First-principles data

C₃H₆N₈ [P1̄], +1% biaxial strain in the (001) plane by HISS → theoretical minimum direct band gap 5.926 eV
In₃As₂Sb [P31m] by DFT-PBEsol → atomic volume 30 Å³ per atom
B6As5Sb [Pm], -3% biaxial strain in the (100) plane by DFT-HSE06 → a-axis lattice constant 6.006 Å, b 3.325 Å, unit-cell edge length c 8.149 Å, ρ_calc 5.727 g/cm3, mean nearest-neighbour distance 2.032 Å, minimum distance from As to its nearest neighbors 2.007 Å
pyrochlore bismuth stannate [Fd3̄m], +1% biaxial strain in the (110) plane by r2SCAN+D3(BJ) → theoretical band gap 3.1 eV [experimental value: unstrained Bi2Sn2O7 (phase not stated): optical gap = 2.79 eV (powder, direct-transition Tauc plot, UV-vis diffuse reflectance)]
Zn3Mg3Se5Te [C2/m] by DFT-PBEsol → density of states within about 0.4 eV of the Fermi energy 0.270 states/eV per atom
Mg₃Cd₃Se₄Te₂ [P3m1] by DFT (LDA) → atomic volume 28 Å³ per atom
MoPd7 [I4/mmm] by DFT-PBEsol → minimum optical phonon frequency ω_min at the Γ point (imaginary modes negative) 109.7 cm^-1
PbHg₃SSe₃ [P3m1] by M05 (remark: doubtful) → theoretical minimum direct band gap 1.942 eV
Ru₂Co₂Ni₅ [C2/m] by BEEF-vdW (remark: doubtful: it includes the strain energy of another functional's geometry) → ΔHf 0.1 eV atom⁻¹
Mg₂CuAs₂O₈ [P1̄] by AM05 (remark: doubtful: it includes the strain energy of another functional's geometry) → ΔHf -1.5 eV atom⁻¹
Ti5Co6Cu [Immm], -3% uniaxial strain along [001] by MACE-MPA-0 (machine-learned potential) → atomic volume 13 Å³ per atom
LiGeNO [Pmmn] by RPA@r2SCAN (remark: doubtful: it includes the strain energy of another functional's geometry) → ΔHf -1.1 eV atom⁻¹
Ti₂FeN [P6₃/mmc] by PBEsol+SOC → density of states within about 0.2 eV of the Fermi energy 0.564 states/eV per atom, max. atomic spin moment ms 0.822 μB, largest single-atom μ_orb (magnitude) 0.023 μB
C₂₂H₂₄S₂ [P1̄] by optB88-vdW (remark: doubtful) → effective mass of electrons 4.81 m_0
Sn₄As₃P [Pm3̄m] by TM (remark: doubtful) → density of states within about 0.2 eV of the Fermi energy 0.277 states/eV per atom
PtNiAl2 [Pm-3m] by DFT-PBEsol → density of states within about 0.4 eV of the Fermi energy 0.419 states/eV per atom, maximum zone-centre vibrational frequency of the computational cell 372.3 cm^-1